Calculated properties

Crystal & Symmetry & Theory & Result \\
\hline
Zn$_{3}$Sn$_{4}$O$_{7}$(710) & #36 & r2SCAN & surface energy 0.44 J/m2 \\
Ra$_{2}$CuO$_{3}$ & #63 & an independent-particle absorption spectrum (r2SCAN+U) & theoretical maximum solar cell efficiency for a film 100 nm thick 25.6 % \\
BaCdS$_{2}$ & #166 & HSE06+D3 & calculated VBM–CBM gap 3.08 eV \\
Sr3LaBi3 & P213 & r2SCAN+rVV10 & calculated VBM–CBM gap 0.97 eV \\